## bare (0001) surface of α-Al2O3, ligand transfer O* + SiF4 → O-SiF3* + F*, which hands F to a top Al atom (originally bonded to 3 O), A = 1.37 nm² per surface cell
rev-vdW-DF2//r²SCAN+rVV10 results
remark: not checked against measurements
adsorption energy of the unreacted molecule (negative = exothermic): -2.01 eV
reaction energy from the separated reactants to the product: -3.02 eV

## reaction Ru(acac)2(CO)2* → Ru(acac)2(CO)* + CO* on Al-terminated RuAl(100) precovered with 1.9 acac per nm², 1.61 nm² cell, acac: acetylacetonate
harmonic transition-state theory on RPBE//rev-vdW-DF2 results
remark: the barrier may be too high, as the path starts above the reactants' lowest state; the saddle has no imaginary mode on a rigid slab; any barrier to entering the layer is left out; may be too fast, as any rise to the separated fragments isn't counted
log₁₀ of the reaction probability per gas-surface collision at 300 °C, without blocking by the layer: -22.0

## aqueous-phase conversion of [Ge(C6H5O7)(OH)2(H2O)]⁻ to [Ge(C6H4O7)(OH)2(H2O)]²⁻ with release of H⁺, ligand, in any protonation state: citrate
r²SCAN-D4/SMD//B3LYP-D4 with no outer waters and a literature proton hydration energy results
remark: the same calculation in ωB97M-V/SMD missed its lab check; the method's mean absolute error on like measurements is 4.0 log units
−log K_a at 25 °C: 6.6

## bare (100) face of TiN, reaction RuO4 → RuO3* + O* at a full inhibitor layer of N,N-dimethylaniline (bound by PhNMe2 → C8H10N* + ½ H2; 2.2 per nm²), slab cell with a surface area of 1.78 nm²
optB88-vdW//r²SCAN+rVV10 results
remark: not checked against measurements; its electronic state is in doubt
energy of the adsorbed products relative to the separated reactants: -5.14 eV

## P21/c HfO2 with 75% of the cations replaced by Zr, zero stress, one Zr24Hf8O64 special quasirandom structure (SQS)
hybrid DFT (HSE06) results
shortest lattice parameter of the pseudocubic cell: 5.144 Å
intermediate pseudocubic lattice parameter: 5.191 Å
longest cell edge in the pseudocubic setting: 5.318 Å

## the reaction CH3N(CH2)NH2* → CH3NCH2* + NH2* on Mo(110)
harmonic transition-state theory on optB88-vdW//rev-vdW-DF2 results
remark: the same calculation in rev-vdW-DF2 missed its lab check on barriers
log10 k_f(200 °C) in s⁻¹: 10.8
log10 k_f(300 °C) in s⁻¹: 11.3
log10 k_f(400 °C) in s⁻¹: 11.6
log10 of the reverse rate constant in s⁻¹ at 300 °C, per site at unit coverages: -10.7

## one N atom replacing one O atom in amorphous In-Ga-Zn oxide (In:Ga:Zn atomic ratio 1:1:4), in place of an O atom that was bonded to two Zn (1.97, 1.97 Å) and two In (2.08, 2.48 Å)
HSE06 (relaxed in HSE06) results
remark: a learned potential made the glass; not checked against measurements, and a related check on crystals missed; the RPA puts such levels lower in energy; one site in one model
(+1/−1) charge transition level below the CBM: 0.71 eV

## H/Ni(111) with 28.9 H atoms nm⁻² adsorbed on the originally clean surface, reaction 1/2 H2(g) → H(surface), A = 0.62 nm² per surface cell
RPBE//r²SCAN+rVV10 results
remark: r2SCAN+rVV10 missed its lab check; its electronic state is in doubt
mean reaction energy between zero coverage and this coverage: -0.13 eV
ΔE_r averaged over the coverage interval starting at 19.2 nm⁻² and ending at this coverage: 0.25 eV

## tetragonal MgF2, Y atom occupying a Mg lattice site
DD-RSH-CAM results
remark: a lower state may be missing; this method missed its lab check on levels
luminescence band width at 300 K for capture of a hole by the defect with charge 0: 0.82 eV

## diamond cubic Si (Fd-3m), interstitial Au, charge 0, spin 1/2, about Td symmetry, nucleus: Au with 10 Si at 2.49 to 2.79 Å, part of the defect and with the most spin
DD-PBE0 on HSE06 geometries results
remark: this charge is never the stable one; probably depends on the cell's size
Voronoi atomic spin population ρ: 0.116 electrons

## B-Ta2O5 (No. 15), Na atom occupying a Ta lattice site, atoms exchanged with reservoirs of the pure elements
r²SCAN with HSE06 band edges results
remark: not checked against measurements
formation energy for E_F in the middle of the band gap: 8.93 eV
favoured charge state with the Fermi energy at the middle of the band gap: -4 e

## aqueous etch step in which water, assisted by NH3, cleaves the Si-Si bond of the Si cluster model Si(SiH3)2(OH)-SiH3, 3 extra explicit H2O, [etchant] = 1 M, associative pathway
LC-ωPBE-D3(BJ)/SMD//B3LYP-D4 results
remark: this method missed its lab check; rough, as its top isn't a saddle
Gibbs free energy of activation ΔG‡ at 25 °C for the greatest climb from the reactants or any previously reached minimum: 93.0 kJ/mol
per-bond log10 TST rate (rate in s⁻¹) for 1 M etchant at T = 25 °C: -3.5

## beta-Si3N4, Zn atom occupying a Si lattice site, charge 0, spin 1, about Cs symmetry, nucleus: Zn with 4 N at 1.89 to 1.99 Å, part of the defect, 1.95 Å from the atom with the most spin
DD-PBE0 on HSE06 geometries results
remark: the sign means little, as η is near 1
C_Q(⁶⁷Zn): 19.2 MHz

## Cu self-adatom on fcc Cu(331), larger periodic cell containing 180 sites, ideal bulk-truncated surface
DFT (PBEsol) results
remark: the same calculation in r2SCAN missed its lab check
migration energy along [-110]: 0.36 eV
activation energy for migration across [-110]: 0.88 eV

## two-atom system of uncharged Zr and Cd in free space, screened-to-unscreened ratio of the internuclear potential, for the lowest state found
scalar-relativistic r²SCAN results
remark: not checked against measurements; r2SCAN's free Zr atom has a configuration that isn't the lowest in CCSD(T)
screening function χ at an internuclear separation of 1.8 Å: 0.000604
screening function χ at an internuclear separation of 2 Å: 0.000298
screening function χ at an internuclear separation of 2.2 Å: 0.000123
screening function χ at an internuclear separation of 2.4 Å: 2.39e-05
screening function χ at an internuclear separation of 2.6 Å: -2.88e-05
screening function χ at an internuclear separation of 2.8 Å: -5.33e-05

## gas-phase dissociative ionization e⁻ + Cu(NH2)(acac) → Cu(acac) + NH2⁺ + 2 e⁻, acac: acetylacetonato
ωB97M-V//ωB97X-D3(BJ) results
remark: not checked against measurements; the double hybrid and the other functionals disagree
thermochemical threshold at 0 K: 13.46 eV

## one N atom replacing one O atom in amorphous In-Ga-Zn oxide (In:Ga:Zn atomic ratio 1:1:2), nearest neighbors of the original O atom: Zn (1.98 Å), In (2.11 Å), Zn (2.13 Å), In (2.21 Å), E_F = E_C, vs. ½N2 and ½O2
DD-PBE0 results
remark: a learned potential made the glass; not checked against measurements, and a related check on crystals missed; a single hole may be bound too weakly; one site in one model
energy of formation for charge state 0: 4.76 eV

## *Mo(HBr)(NH)Br2 → *Mo(NH)Br2 + *HBr on β-Mo2N(001) (Mo/N-terminated)
harmonic transition-state theory on r²SCAN+rVV10//rev-vdW-DF2 results
remark: the same calculation in rev-vdW-DF2 missed its lab check on barriers; the saddle has no imaginary mode on a rigid slab
log10 k_f(200 °C) in s⁻¹: 10.3
log10 k_f(300 °C) in s⁻¹: 10.7
log10 k_f(400 °C) in s⁻¹: 10.9
log10 of the reverse rate constant in s⁻¹ at 300 °C, per site at unit coverages: 9.4

## lone Cd atom on a free-standing graphene membrane with a divacancy, 4 of its perimeter carbon atoms being replaced by N, where the atom settles on the sheet
r²SCAN+rVV10 results
Cd Bader charge: 1.10 e
Hirshfeld moment on Cd: 0.00 μ_B
net spin magnetization: 0 μ_B
minimum Cd–N separation: 2.18 Å

## Pca2₁ Hf0.5Zr0.5O2 with 3.12% Mg on cation sites, compensated by vacancies on 1.56% of O sites, film orientation (001), -1% biaxial strain, Zr16Hf15MgO63 simulation cell, one quasi-random structure
r²SCAN+rVV10 results
crystal density: 8.117 g/cm^3
effective polar phonon frequency ω_eff: 315 cm-1

## a-InGaZnO (In:Ga:Zn = 1:3:6), O atom (bonded to 1 Ga and 3 Zn; 2.65 Å from the defect) at interstitial H (charge -1; as H on metal; nearest metals Zn at 1.7 Å, Zn at 1.7 Å, Ga at 2.6 Å, Zn at 2.7 Å and Ga at 3.0 Å)
HSE06 on r²SCAN geometries results
remark: such values missed their lab check; a learned potential made the glass; usually not the lowest form at this charge
¹⁷O quadrupolar coupling constant C_Q: -3.40 MHz

## pristine surface of amorphous InGaZnO4, C atom (bonded to H, O and 2 C) of intact adsorbed AlMe2(OiPr), coverage 0.86 × 10¹⁴ cm⁻²
HSE06 ΔSCF on r²SCAN+rVV10 geometries results
remark: not checked against measurements; one small patch, and a learned potential made the glass
E_B(C 1s) − E_B(C 1s of C bonded to H, O and 2 C in gaseous AlMe2(OiPr)): 0.18 eV

## Si-for-Ru substitution at the CSL interface of RuAl(110) and TiN(111) (Ti-terminated), A = 1.64 nm² per solute, coincidence lattice of 13:21 surface meshes, azimuthal rotation 11.3°, TiN strained by 1.7% and -1.2%
RPBE results
remark: the same calculation in r2SCAN missed its lab check; an idealized interface, with no sites tried inside the TiN; the conductor would break within itself first
ΔW_sep per solute atom (Rice-Wang), solute on the RuAl fracture surface, negative for embrittlement: -0.95 eV

## α-quartz SiO2 (No. 154), Mg atom occupying a Si lattice site, charge -1, spin 1/2, about C1 symmetry, nucleus: O with 1 Si at 1.65 Å and 1 Mg at 2.01 Å, with the most spin
PBEsol on HSE06 geometries results
remark: HSE06, which gave the structure, may spread the hole too far
¹⁷O hyperfine coupling (A_xx + A_yy + A_zz)/3: -16.9 MHz
b(¹⁷O) in A∥ = a + 2b: -73.8 MHz
¹⁷O quadrupole coupling constant: -7.22 MHz
Voronoi atomic spin population ρ: 0.503 electrons